Computed values

[PET-OMAD-S (machine-learned potential)] SrVNO2 in No. 46: bulk modulus K = 117 GPa
[PET-OMat-S (machine-learned potential)] La4RuIr in No. 65: bulk modulus K = 54 GPa
[DFT-PBEsol] SrNiAuZn2 in No. 63: bulk modulus K = 80 GPa
[DFT-PBEsol] CdHg3ZnS5 in R3m: bulk modulus K = 63 GPa
[PET-MAD-S 1.6 (machine-learned potential)] TiWB in No. 63: bulk modulus K = 203 GPa
[PET-OMAD-S (machine-learned potential)] MgHfIrZn in F-43m: bulk modulus K = 139 GPa
[DFT-PBEsol] Hg4BiSb7 in No. 156: bulk modulus K = 39 GPa
[DFT-PBEsol] ordered Sc0.6In0.4N in No. 71: bulk modulus K = 200 GPa
[HISS] BaSb2O6 in No. 55: bulk modulus K = 154 GPa
[PET-OMat-S (machine-learned potential)] ordered AlAs0.25Sb0.75 in No. 156: bulk modulus K = 51 GPa
[DFT-HSE06] TaNb2Au6 in No. 166: bulk modulus K = 200 GPa
[PET-OMAD-S (machine-learned potential)] CaZn2Al in No. 166: bulk modulus K = 49 GPa